Computed values

With PET-OMat-S (machine-learned potential), we obtain for FeSeS (P2_13, cubic) a modulus of rigidity (Hill average) of 105.5 GPa, an aggregate Young's modulus Y (VRH) of 252.3 GPa, an elastic stiffness constant C11 of 330.9 GPa, an elastic stiffness constant C12 of 41.67 GPa, an elastic stiffness constant C44 of 85.32 GPa and a VRH Poisson's ratio of 0.195.